Hf3Pt4Sb4 (I-42m) by r2SCAN -> average Bader charge of Hf 1.83 e, average Bader charge of Pt -1.48 e, average Bader charge of Sb 0.10 e